DFT results

ZnSeF (C2, #5), +2.4% biaxial strain in the (001) plane by MACE-MPA-0+D3(BJ) (machine-learned potential) (remark: without LO-TO splitting) => maximum zone-center phonon frequency (no LO-TO splitting) 430 cm^-1
Pd<sub>2</sub>Ni<sub>4</sub>AgAuSn<sub>4</sub> (Immm, #71) by AM05 => N(E) within ~0.4 eV of E<sub>F</sub> 0.552 states/eV per atom